Calculated properties

Formula, Symmetry, Theory, Volume [Å³/atom]
B1 In2 La1 Ru2, P4/mmm, GGA-PBEsol, 18.3